We ran hybrid DFT (HSE06) on Ru2Si3 [I4/mmm, #139] and found that its calculated band gap is 0.00 eV. In the lab, Ru2Si3 (orthorhombic, Pbcn) shows a band gap of 0.7 eV (bulk sample, from intrinsic conduction, high-temperature resistivity). We ran HSEsol on RuPd5 [P-62m] and found that its calculated band gap is 0.00 eV. When La2BiO2 [I4/mmm] (-0.8% biaxial strain in the (001) plane) is calculated with DFT-PBEsol, the calculated band gap is 0.00 eV. We ran HSE06+D3(BJ) on SnTaZrS6 [P3m1, #156] (1 GPa) and found that its calculated band gap is 0.00 eV. When B4P2AsSb [Pmm2, #25] (10 GPa) is calculated with GFN1-xTB (tight binding), the calculated band gap is 1.07 eV. When Sn2Pb2Se2TeS [Cm, #8] (uniaxially strained by +1.6% along [010]) is calculated with r²SCAN0, the calculated band gap is 1.34 eV. We ran DFT (r2SCAN) on Au3Rb2CsP2 [R-3m, #166] and found that its calculated band gap is 1.48 eV. We ran HISS on AlIn3P3As [R3m, #160] and found that its calculated band gap is 2.08 eV.